Computed values

revTPSS predicts that rhombohedral SnBiSbSe4 (R3m, no. 160) (uniaxial strain ε = -1% along [0001]) has a computed energy gap of 0.00 eV.
PBEsol gives rhombohedral Zn7S4Se3 (R3m, no. 160) (ordering with R3m symmetry, 14% of pairs unlike) a length of lattice vector a of 3.867 Å, a c of 66.36 Å, a ρ_calc of 4.770 g cm⁻³ and an average nearest-neighbor distance of 2.351 Å.
GW (G0W0@LDA) predicts that RbCl (Pm-3m) (+1% biaxial strain in the (110) plane, other dimensions held) has a computed direct band gap of 7.741 eV. In experiments on unstrained RbCl (rocksalt, Fm-3m), the band gap is 8.2 eV (80 K, direct, Γ15(3/2)-Γ1 interband threshold, optical absorption).
LDA gives trigonal Ga4TeSe2S (P3m1, no. 156) a computed direct band gap of 0.417 eV.